First-principles data

Task: estimate the SevenNet-0 (machine-learned potential) result for the (11-20) surface of HgZnS2 [R3m] (7.9 Å film).
Answer: γ_surf 0.21 J/m2

Task: estimate the DFT-PBEsol result for the V_Ru⁰ defect (site 1 of 4) in Ta2WRu9 [P4/mmm] (48-atom cell).
Answer: average DOS within approximately ±0.4 eV of the Fermi level 1.043 states/eV per atom

Q: What does DFT-PBEsol give for the I_Te defect in Sc4As3Te [Cmmm] (1 in 4)?
A: The substitution energy is 0.58 eV.

Q: What does r2SCAN+rVV10 give for the Cl_S defect (site 4 of 8) in Ta2NbWS8 [P3m1] (1 in 32) (remark: doubtful: the cells may differ in a second way, such as a distortion that only some of them made, so their differences needn't come from the stated change)?
A: The average DOS within approximately ±0.4 eV of the Fermi level is 0.422 states/eV per atom.